Computed values

monoclinic HfCr2Sr3O9 [C2, #5] | r²SCAN+U | volume: 12 Å³ per atom